DFT results

We ran PBEsol on the (100) surface of SrCuZn3 (Cmcm) (6.0 Å film) and found that its calculated E_gap is 0.00 eV.
When B20 manganese silicide is calculated with PBEsol+DMFT, the calculated E_gap is 0.00 eV. As measured, it has a band gap of 0 eV (a metal, no gap).